Calculated properties

Within r2SCAN meta-GGA, Fe1 Rh1 Ru1 Ti1 (No. 216) is found to have an electrons per atom (filled shells, Ti 3d) of 2.8, a band centre from the Fermi level (filled shells, Ti 3d) of -2.77 eV, an electrons per atom (filled shells, Fe 3d) of 6.4, a band centre from the Fermi level (filled shells, Fe 3d) of -4.06 eV, an electrons per atom (filled shells, Ru 4d) of 7.5 and a band centre from the Fermi level (filled shells, Ru 4d) of -2.72 eV.
Ag1 Co1 F4 (No. 14) was studied in r2SCAN+U, where its hole mass (at 8° from the normal to the bc plane) equals 1.6 m_e, its hole mass (along b) equals 2.5 m_e and its hole mass (at 8° from c) equals 5.7 m_e.
Within r2SCAN+rVV10, Ce1 Te6 Tl9 (No. 87) is found to have an energy above hull of 0.0 meV/atom, a cohesive energy of 3.11 eV/atom, a density of 8.66 g/cm³ and a formation energy with spin-orbit coupling of -0.519 eV/atom.
Within r2SCAN+U, Fe2 O11 Te4 (No. 14) is found to have a nearest neighbours (Te–O) of 1.86 Å and a nearest neighbours (Fe–O) of 1.87 Å.
Ba2 S8 Sn3 (No. 12) was studied in r2SCAN+rVV10, where its distance to the next valence band equals 0.20 eV.
O6 Pb2 Te1 Zn1 (No. 12) was studied in r2SCAN meta-GGA, where its formation energy equals -1.30 eV per atom.
Within r2SCAN+U shifted to the HSE06 gap, Ce1 K3 O8 V2 (No. 164) is found to have a refractive index at 589 nm (across c) of 1.80 and a refractive index at 589 nm (along c) of 1.87.
Within r2SCAN meta-GGA, matlockite-type lead bromofluoride is found to have a hydrostatic bulk modulus of 32.8 GPa.
Within r2SCAN meta-GGA, Fr2 O12 Te3 Ti1 (No. 166) is found to have an electron mass (in the ab plane) of 0.56 m_e and an electron mass (along c) of 0.46 m_e.
Ga4 Pt1 Rh5 (No. 123) was studied in r2SCAN meta-GGA, where its electrons per atom (filled shells, Rh 4d) equals 8.4, its band centre from the Fermi level (filled shells, Rh 4d) equals -2.90 eV, its electrons per atom (filled shells, Pt 5d) equals 8.9, its band centre from the Fermi level (filled shells, Pt 5d) equals -2.87 eV, its electrons per atom (filled shells, Ga 4s) equals 1.0 and its band centre from the Fermi level (filled shells, Ga 4s) equals -8.09 eV.
Au1 La1 Y2 (No. 62) was studied in r2SCAN meta-GGA, where its volume equals 30.8 Å³ per atom.
Ru1 Sc1 Sn1 (No. 129) was studied in r2SCAN meta-GGA, where its reflectance (450 nm) equals 49 %, its reflectance (550 nm) equals 41 %, its reflectance (633 nm) equals 42 % and its reflectance (650 nm) equals 44 %.
Rb2 S3 U1 (No. 12) was studied in r2SCAN+rVV10, where its elastic constant (C11) equals 72.8 GPa, its elastic constant (C12) equals 26.1 GPa, its elastic constant (C13) equals 21.7 GPa, its elastic constant (C22) equals 71.9 GPa, its elastic constant (C23) equals 21.1 GPa and its elastic constant (C33) equals 60.7 GPa.
Within r2SCAN meta-GGA, Hf3 In4 Ti2 (No. 12) is found to have a mean Bader basin volume (Hf) of 19.4 Å³, a mean Bader basin volume (Ti) of 14.4 Å³ and a mean Bader basin volume (In) of 24.7 Å³.
Within r2SCAN+rVV10, Nb2CSb2 (R-3m) is found to have a mean Bader basin volume (Nb) of 13.6 Å³, a mean Bader basin volume (C) of 11.6 Å³ and a mean Bader basin volume (Sb) of 30.2 Å³.
Within r2SCAN meta-GGA, Ca2 Ge3 Mg1 Ni4 (No. 115) is found to have a colour CIELAB (L*) of 81, a colour CIELAB (a*) of 2, a colour CIELAB (b*) of 11 and a colour CIELAB (C*) of 11.
Within r2SCAN meta-GGA, MnRuPdGa (F-43m) is found to have a magnetic moment of 0.00 μB per atom.
Hf1 Rb3 S6 Y2 (No. 12) was studied in r2SCAN+rVV10, where its permittivity at 633 nm (ε1) equals 4.8 and its permittivity at 633 nm (ε2) equals 1.1.
Within r2SCAN meta-GGA, Au4 Ba1 Ca2 La1 (No. 166) is found to have a field gradient Vzz (Ba) of -2.99 ×10²¹ V/m², a field gradient's asymmetry (Ba) of 0.00, a quadrupole coupling size (Ba) of 17.1 MHz, a highest NQR line (Ba) of 8.54 MHz, a field gradient Vzz (Ca) of 2.79 ×10²¹ V/m² and a field gradient's asymmetry (Ca) of 0.00.
Ag6 Ba2 Ga1 Zn1 (No. 166) was studied in r2SCAN meta-GGA, where its field gradient Vzz (Zn) equals -5.38 ×10²¹ V/m², its field gradient's asymmetry (Zn) equals 0.00, its quadrupole coupling size (Zn) equals 15.9 MHz, its highest NQR line (Zn) equals 4.76 MHz, its field gradient Vzz (Ga) equals 4.15 ×10²¹ V/m² and its field gradient's asymmetry (Ga) equals 0.00.
Bi3 La7 N2 (No. 139) was studied in r2SCAN+rVV10 (remark: metallic, and in good metals electrons carry most of the heat), where its bulk over shear modulus equals 2.03, its longitudinal sound speed equals 3.67 km/s, its transverse sound speed equals 2.00 km/s, its mean sound speed equals 2.23 km/s, its Debye temperature equals 217 K and its minimum lattice thermal conductivity equals 0.46 W/(m K).
Al2 O11 Te4 (No. 14) was studied in r2SCAN meta-GGA, where its electrons per atom (filled shells, Al 3p) equals 0.7, its band centre from the valence band top (filled shells, Al 3p) equals -4.39 eV, its electrons per atom (filled shells, Te 5s) equals 1.4, its band centre from the valence band top (filled shells, Te 5s) equals -8.10 eV, its electrons per atom (filled shells, Te 5p) equals 1.9 and its band centre from the valence band top (filled shells, Te 5p) equals -4.32 eV.
Within r2SCAN meta-GGA, Au3 Fe1 Pd4 (No. 123) is found to have a states at the Fermi level of 0.31 per eV per atom.
Within r2SCAN meta-GGA, Au1 Ba1 Zn1 (No. 187) is found to have a permittivity at 633 nm (ε1) of -5.6 and a permittivity at 633 nm (ε2) of 13.
Au3 Mg2 Sc2 (No. 166) was studied in r2SCAN meta-GGA, where its unscreened plasma energy of free electrons equals 3.39 eV, its least unscreened plasma energy over polarisations equals 3.30 eV, its lowest plasmon equals 10.87 eV, its plasmonic quality −ε1/ε2 at 633 nm equals 0.55, its sunlight absorbed by an opaque piece equals 37 % and its daylight through a 10 nm film equals 31 %.
F5 Rb1 Ru1 (No. 15) was studied in r2SCAN meta-GGA, where its energy above hull equals 29 meV/atom, its cohesive energy equals 4.00 eV/atom and its density equals 4.05 g/cm³.
Ag3 Sn6 Sr2 (No. 189) was studied in r2SCAN meta-GGA, where its permittivity at 633 nm (ε1) equals -8.9 and its permittivity at 633 nm (ε2) equals 25.
Li3 Pa1 Se6 U2 (No. 12) was studied in r2SCAN meta-GGA, where its formation energy equals -1.55 eV per atom.
Within r2SCAN meta-GGA, Pt6 Ta1 Y1 (No. 123) is found to have an interband ε2 (3 eV) of 27 and an interband ε2 (5 eV) of 9.7.
Within r2SCAN+rVV10, aubertite (CuAl(SO$_4$)$_2$Cl·14H$_2$O) is found to have a shear modulus of 10.4 GPa, a Young's modulus of 28.3 GPa, a Poisson ratio of 0.36, a density of 1.90 g/cm³, a hydrostatic bulk modulus of 32.6 GPa and a universal anisotropy index of 0.63. Experiment gives it a density of 1.815 g/cm³ (aubertite, measured specific gravity).
Within r2SCAN meta-GGA, O6 Pd1 Ra1 Te1 (No. 149) is found to have a volume of 15.9 Å³ per atom.
C12H16N2O5S (P-1) was studied in r2SCAN with spin–orbit coupling, where its valence spin splitting equals 0.00 meV, its valence spin splitting coefficient α equals 0.00 eV Å, its conduction spin splitting equals 0.00 meV and its conduction spin splitting coefficient α equals 0.00 eV Å.